Simulation summary

| Formula | Space group | Method | net spin moment [μB per atom] |
|---|---|---|---|
| BaCd(CO3)2 | R-3c | r2SCAN | 0.0 |